{"compound": "CsBPO4F", "space_group": "P213", "system": "wavelength: 589", "method": "HSE", "refractive index at 589 nm on HSE06's bands": 1.56, "birefringence at 589 nm on HSE06's bands": 0.000}